First-principles data

Task: estimate the MACE-MPA-0 (machine-learned potential) result for cubic Ir3Fe [Pm-3m].
Answer: V/N 14.0 Å³/atom

Q: What does HSE06+D3 give for orthorhombic oxalonitrile (C2N2) [Pbca]?
A: The computed E_g is 6.26 eV.

Q: What does AK13 give for PNO2F6 [C2/m] (+2% biaxial strain in the (001) plane, other dimensions held)?
A: The computed direct gap E_g,dir is 3.198 eV.

Q: What does PBEsol give for tetragonal SnPb4S3Se2 [I4/mmm] (+2% uniaxial strain along [110])?
A: The computed E_g is 0.00 eV.